Calculated properties

amorphous InGaZnO4, 16 O atoms (those within 4 Å of the defect) at an O vacancy holding one H (charge +1; as H on metal; the missing O was bonded to 1 In, 1 Ga and 1 Zn; nearest metals In at 1.9 Å, Ga at 2.3 Å, Zn at 2.4 Å, In at 2.8 Å and In at 3.4 Å) by DFT-r2SCAN (remark: not checked against measurements; a learned potential made the glass; without the cell's charged background, about 0.2 eV higher per unit of positive charge) → mean initial-state ΔEB(O 1s) relative to the same atoms with no defect 0.14 eV
amorphous multicomponent oxide with In, Ga and Zn cations in a mole ratio of 3:1:1, 12 O atoms (those within 4 Å of the defect) at an O vacancy (charge +2; the missing O was bonded to 3 In and 1 Ga; nearest metals Ga at 2.1 Å, In at 2.5 Å, In at 2.5 Å, In at 2.7 Å and In at 3.3 Å) by DFT-r2SCAN (remark: not checked against measurements; a learned potential made the glass; without the cell's charged background, about 0.2 eV higher per unit of positive charge) → mean initial-state ΔEB(O 1s) relative to the same atoms with no defect 0.12 eV
m-phase HfO2(010) film between TiN(001) contacts, model's 10 O atoms bonded to two Hf and one Ti in the monoclinic HfO2(010) in a stack by PBEsol on r2SCAN geometries (remark: atoms' shifts narrowly missed their lab check; one small model of the interface; the stack has a lower, rebuilt form; the shift's zero is unsure by a few tenths of an eV) → average initial-state O 1s BE shift vs. the mean BE in m-HfO2(010) at 3–5.5 Å from the metal -0.23 eV, O 1s ΔBE (initial state, minimum, ref. mean BE in m-HfO2(010) at 3–5.5 Å from the metal) -0.64 eV, max ΔBE_initial(O 1s) vs. the m-HfO2(010) average at 3–5.5 Å from the metal -0.01 eV
amorphous In-Ga-Zn oxide (In:Ga:Zn = 1:1:4), 10 non-hydroxyl O atoms (those within 4 Å of the defect) at interstitial H (charge -1; as a hydroxyl; nearest metals In at 2.5 Å, Zn at 2.7 Å, Zn at 2.7 Å, Zn at 2.7 Å and Zn at 2.7 Å) by DFT-r2SCAN (remark: not checked against measurements; a learned potential made the glass; metals trap two of the electrons, and in HSE06 such forms are almost never as stable as charge +1; includes a lasting rearrangement of the glass; without the cell's charged background, about 0.2 eV higher per unit of positive charge) → mean initial-state ΔEB(O 1s) relative to the same atoms with no defect -0.21 eV
amorphous Al2O3 on amorphous Si3N4, model's 7 O atoms bonded to two Al and one Si in the amorphous Al2O3 in a stack by PBEsol on HSE06 geometries (remark: atoms' shifts narrowly missed their lab check; one small model of the interface) → site-averaged O 1s XPS binding energy shift from the mean peak position inside the amorphous Al2O3 (initial-state approximation) 0.12 eV, minimum O 1s binding energy shift without final-state screening, measured from the average line inside the amorphous Al2O3 -0.47 eV, max initial-state ΔEB(O 1s) relative to the average EB inside the amorphous Al2O3 1.38 eV
o-Hf0.5Zr0.5O2(100)/a-SiO2 heterostructure, model's 3 O atoms bonded to one Hf and one Zr in the orthorhombic Hf0.5Zr0.5O2 in a stack by PBEsol on HSE06 geometries (remark: atoms' shifts narrowly missed their lab check; one small model of the interface; the alloy is an ordered stand-in) → mean initial-state O 1s binding-energy shift (relative to the mean line inside the orthorhombic Hf0.5Zr0.5O2) -0.64 eV, lowest initial-state O 1s binding-energy shift (relative to the mean line inside the orthorhombic Hf0.5Zr0.5O2) -0.73 eV, highest initial-state O 1s binding-energy shift (relative to the mean line inside the orthorhombic Hf0.5Zr0.5O2) -0.59 eV
orthorhombic Hf0.5Zr0.5O2 between W(001) electrodes, model's 10 O atoms bonded to two Zr and one W in the orthorhombic Hf0.5Zr0.5O2 in a stack by PBEsol on r2SCAN geometries (remark: atoms' shifts narrowly missed their lab check; one small model of the interface; the shift's zero is unsure by a few tenths of an eV) → mean initial-state O 1s binding-energy shift (relative to the mean line 3 to 5.5 Å from the metal in the orthorhombic Hf0.5Zr0.5O2) 0.10 eV, lowest initial-state O 1s binding-energy shift (relative to the mean line 3 to 5.5 Å from the metal in the orthorhombic Hf0.5Zr0.5O2) -0.04 eV, highest initial-state O 1s binding-energy shift (relative to the mean line 3 to 5.5 Å from the metal in the orthorhombic Hf0.5Zr0.5O2) 0.35 eV
amorphous multicomponent oxide with In, Ga and Zn cations in a mole ratio of 10:1:1, 12 non-hydroxyl O atoms (those within 4 Å of the defect) at interstitial H (charge +1; as a hydroxyl; nearest metals Zn at 2.2 Å, In at 2.6 Å, In at 2.7 Å, In at 2.8 Å and In at 2.9 Å) by DFT-r2SCAN (remark: not checked against measurements; a learned potential made the glass; without the cell's charged background, about 0.2 eV higher per unit of positive charge) → mean initial-state ΔEB(O 1s) relative to the same atoms with no defect 0.15 eV
amorphous Ga-Zn mixed oxide with a molar Ga-to-Zn ratio of 1:2, 13 O atoms (those within 4 Å of the defect) at an O vacancy holding one H (charge +1; as H on metal; the missing O was bonded to 2 Ga and 1 Zn; nearest metals Ga at 1.7 Å, Zn at 2.9 Å, Ga at 3.0 Å, Zn at 3.4 Å and Zn at 3.4 Å) by DFT-r2SCAN (remark: not checked against measurements; a learned potential made the glass; without the cell's charged background, about 0.2 eV higher per unit of positive charge) → mean initial-state ΔEB(O 1s) relative to the same atoms with no defect -0.22 eV
a-HfO2-coated MoS2 monolayer, model's 2 O atoms bonded to three Hf and one H in the amorphous HfO2 in a stack by PBEsol on HSE06+D3(BJ) geometries (remark: atoms' shifts narrowly missed their lab check; one small model of the interface) → site-averaged O 1s XPS binding energy shift from the mean peak position inside the amorphous HfO2 (initial-state approximation) 0.80 eV, minimum O 1s binding energy shift without final-state screening, measured from the average line inside the amorphous HfO2 0.52 eV, max initial-state ΔEB(O 1s) relative to the average EB inside the amorphous HfO2 1.08 eV
amorphous In-Ga-Zn oxide (In:Ga:Zn = 1:3:2), 12 O atoms (those within 4 Å of the defect) at interstitial H (charge -1; as H on metal; nearest metals Zn at 1.9 Å, In at 1.9 Å, Ga at 2.6 Å, In at 2.8 Å and Zn at 2.8 Å) by DFT-r2SCAN (remark: not checked against measurements; a learned potential made the glass; usually not the lowest form at this charge; includes a lasting rearrangement of the glass; without the cell's charged background, about 0.2 eV higher per unit of positive charge) → mean initial-state ΔEB(O 1s) relative to the same atoms with no defect 0.01 eV
amorphous multicomponent oxide with In, Ga and Zn cations in a mole ratio of 3:1:2, 16 non-hydroxyl O atoms (those within 4 Å of the defect) at an O vacancy holding two H (charge +2; as one H on metal and a hydroxyl; the missing O was bonded to 2 In, 1 Ga and 1 Zn; nearest metals In at 2.0 Å, In at 2.2 Å, Ga at 2.2 Å, Zn at 2.9 Å and Ga at 3.4 Å) by DFT-r2SCAN (remark: not checked against measurements; a learned potential made the glass; without the cell's charged background, about 0.2 eV higher per unit of positive charge) → mean initial-state ΔEB(O 1s) relative to the same atoms with no defect 0.19 eV
amorphous Ga-Zn mixed oxide with a molar Ga-to-Zn ratio of 5:1, 12 O atoms (those within 4 Å of the defect) at interstitial H (charge -1; as H on metal; nearest metals Zn at 1.7 Å, Ga at 1.7 Å, Zn at 3.1 Å, Ga at 3.2 Å and Zn at 3.2 Å) by DFT-r2SCAN (remark: not checked against measurements; a learned potential made the glass; usually not the lowest form at this charge; includes a lasting rearrangement of the glass; without the cell's charged background, about 0.2 eV higher per unit of positive charge) → mean initial-state ΔEB(O 1s) relative to the same atoms with no defect -0.19 eV
ZrO2/SiO2 bilayer on (001) silicon, model's 40 O atoms bonded to three Zr in the amorphous ZrO2 in a stack by PBEsol on HSE06 geometries (remark: atoms' shifts narrowly missed their lab check; one small model of the interface; includes this model's interface dipole) → mean ΔEB(O 1s) (initial state, relative to mean EB inside amorphous SiO2 on the channel top surface) -0.12 eV, minimum initial-state O 1s core-level shift relative to the mean binding energy inside the amorphous SiO2 on the top surface of the channel -0.49 eV, initial-state shift of the oxygen 1s binding energy (highest value, relative to the mean inside the amorphous SiO2 on the channel's upper face) 0.34 eV
Si(001)-supported HfO2/SiO2 containing La dopants, model's 4 O atoms bonded to four Hf in the amorphous HfO2 in a stack by PBEsol on HSE06 geometries (remark: atoms' shifts narrowly missed their lab check; one small model of the interface; includes this model's interface dipole) → mean ΔEB(O 1s) (initial state, relative to mean EB inside amorphous SiO2 on the channel top surface) -0.35 eV, minimum initial-state O 1s core-level shift relative to the mean binding energy inside the amorphous SiO2 on the top surface of the channel -0.45 eV, initial-state shift of the oxygen 1s binding energy (highest value, relative to the mean inside the amorphous SiO2 on the channel's upper face) -0.27 eV
amorphous In-Zn mixed oxide with a molar In-to-Zn ratio of 1:3, 12 O atoms (those within 4 Å of the defect) at an O vacancy (charge 0; the missing O was bonded to 3 In and 1 Zn; nearest metals In at 2.0 Å, In at 2.0 Å, In at 2.7 Å, Zn at 2.7 Å and Zn at 2.9 Å) by DFT-r2SCAN (remark: not checked against measurements; a learned potential made the glass; it may ionize in a larger cell) → mean initial-state ΔEB(O 1s) relative to the same atoms with no defect 0.04 eV
Hf0.5Zr0.5O2/SiO2 on Si(001), model's 19 O atoms bonded to two Hf and one Zr in the amorphous Hf0.5Zr0.5O2 in a stack by PBEsol on HSE06 geometries (remark: atoms' shifts narrowly missed their lab check; one small model of the interface; includes this model's interface dipole) → mean ΔEB(O 1s) (initial state, relative to mean EB inside amorphous SiO2 on the channel top surface) -0.11 eV, minimum initial-state O 1s core-level shift relative to the mean binding energy inside the amorphous SiO2 on the top surface of the channel -0.45 eV, initial-state shift of the oxygen 1s binding energy (highest value, relative to the mean inside the amorphous SiO2 on the channel's upper face) 0.37 eV
amorphous Ga-Zn mixed oxide with a molar Ga-to-Zn ratio of 1:5, 11 O atoms (those within 4 Å of the defect) at an O vacancy holding one H (charge +1; as H on metal; the missing O was bonded to 1 Ga and 3 Zn; nearest metals Zn at 1.5 Å, Zn at 2.1 Å, Zn at 2.1 Å, Ga at 2.4 Å and Zn at 3.4 Å) by DFT-r2SCAN (remark: not checked against measurements; a learned potential made the glass; without the cell's charged background, about 0.2 eV higher per unit of positive charge) → mean initial-state ΔEB(O 1s) relative to the same atoms with no defect 0.14 eV
amorphous In-Zn oxide (In:Zn = 2:1), 13 O atoms (those within 4 Å of the defect) at an O vacancy (charge 0; the missing O was bonded to 3 In; nearest metals In at 1.7 Å, In at 1.8 Å, In at 2.8 Å, In at 3.3 Å and In at 3.7 Å) by DFT-r2SCAN (remark: not checked against measurements; a learned potential made the glass) → mean initial-state ΔEB(O 1s) relative to the same atoms with no defect -0.05 eV
amorphous ZrO2 on amorphous SiO2, model's 11 O atoms bonded to two Zr and one Si in the amorphous SiO2 in a stack by PBEsol on HSE06 geometries (remark: atoms' shifts narrowly missed their lab check; one small model of the interface; includes this model's interface dipole) → site-averaged O 1s XPS binding energy shift from the mean peak position inside the amorphous ZrO2 (initial-state approximation) 0.17 eV, minimum O 1s binding energy shift without final-state screening, measured from the average line inside the amorphous ZrO2 -0.05 eV, max initial-state ΔEB(O 1s) relative to the average EB inside the amorphous ZrO2 0.59 eV
amorphous SiO2 film on amorphous InGaZnO4, model's 5 O atoms bonded to two Ga and one Zn in the amorphous InGaZnO4 in a stack by PBEsol on HSE06 geometries (remark: atoms' shifts narrowly missed their lab check; one small model of the interface) → site-averaged O 1s XPS binding energy shift from the mean peak position inside the amorphous InGaZnO4 (initial-state approximation) 0.28 eV, minimum O 1s binding energy shift without final-state screening, measured from the average line inside the amorphous InGaZnO4 -0.06 eV, max initial-state ΔEB(O 1s) relative to the average EB inside the amorphous InGaZnO4 0.84 eV
a-Al2O3/ZnO(11-20) heterostructure, model's 2 O atoms bonded to two Al in the amorphous Al2O3 in a stack by PBEsol on HSE06 geometries (remark: atoms' shifts narrowly missed their lab check; one small model of the interface; includes this model's interface dipole) → mean initial-state O 1s binding energy shift relative to the average in the ZnO interior -1.81 eV, minimum initial-state O 1s core-level shift relative to the mean line inside the ZnO -1.83 eV, top of the range of initial-state O 1s core-level shifts referenced to the average line inside the ZnO -1.80 eV
Ti3AlC(001)/amorphous HfO2/Ti3AlC(001), model's 8 O atoms bonded to two Hf and one Ti in the amorphous HfO2 in a stack by PBEsol on r2SCAN geometries (remark: atoms' shifts narrowly missed their lab check; one small model of the interface; the stack's own moments are left out; the shift's zero is unsure by a few tenths of an eV) → mean O 1s binding energy shift in the initial-state approximation, relative to the average binding energy in amorphous HfO2 at 3–5.5 Å from the metal 0.03 eV, minimum initial-state O 1s core-level shift relative to the mean line in amorphous HfO2 3 to 5.5 Å from the metal -0.31 eV, maximum O 1s initial-state CLS with respect to the average line position 3–5.5 Å from the metal in a-HfO2 0.39 eV
amorphous In-Ga mixed oxide with a molar In-to-Ga ratio of 1:5, 13 O atoms (those within 4 Å of the defect) at an O vacancy (charge +2; the missing O was bonded to 2 In and 2 Ga; nearest metals Ga at 2.0 Å, In at 2.4 Å, In at 3.0 Å, Ga at 3.1 Å and In at 3.3 Å) by DFT-r2SCAN (remark: not checked against measurements; a learned potential made the glass; includes a lasting rearrangement of the glass; without the cell's charged background, about 0.2 eV higher per unit of positive charge) → mean initial-state ΔEB(O 1s) relative to the same atoms with no defect 0.27 eV